Computed values

At the r2SCAN+rVV10 level, K6Si2OS6 (P2_1/c) shows an energy separation between the two highest valence bands of 0.00 eV.
According to r2SCAN+rVV10, C13H18ClNO (P-1) has an energy separation between the two highest valence bands of 0.00 eV.
At the DFT (r2SCAN) level, KC4O2F2 (P2/c) shows an energy separation between the two highest valence bands of 0.00 eV.
According to r2SCAN+rVV10, indium(III) telluride (In2Te3) (P6_1) has an energy separation between the two highest valence bands of 0.00 eV.
At the r2SCAN+rVV10 level, C12H10Cl2N2Zn (P-1) shows an energy separation between the two highest valence bands of 0.37 eV.
At the r2SCAN+rVV10 level, C37H28O4 (I-4) shows an energy separation between the two highest valence bands of 0.02 eV.
At the DFT (r2SCAN) level, In3O4F (Cc) shows an energy separation between the two highest valence bands of 0.00 eV.
At the DFT (r2SCAN) level, BaMg3GeN4 (Cm) shows an energy separation between the two highest valence bands of 0.05 eV.